[optB88-vdW] FLi₂O₂Rh in P3̄m1, No. 164: volume per atom = 9 Å^3/atom
[vdW-DF2] Rh₃Ti₅ in P4/mmm, No. 123: density of states within about 0.2 eV of the Fermi energy = 0.899 states/eV per atom
[PBEsol] CN₄Nb₄Ta in P3m1, No. 156: density of states within about 0.2 eV of the Fermi energy = 0.302 states/eV per atom, polycrystalline shear modulus in the Voigt-Reuss-Hill approximation = 207.3 GPa, VRH-averaged elastic modulus E = 514.5 GPa, elastic constant C11 = 577.7 GPa, elastic constant C12 = 227.4 GPa, elastic constant C13 = 140.0 GPa
[r2SCAN] HgMg₂S₅Zn₂ in I4̄m2, No. 119, under an applied pressure of 1.5 GPa: lattice constant a = 3.917 Å, cell parameter along the c axis = 28.06 Å, density = 4.168 g/cm³, average nearest-neighbor distance ⟨dNN⟩ = 2.382 Å, average of the 4 shortest interatomic distances from the S site = 2.411 Å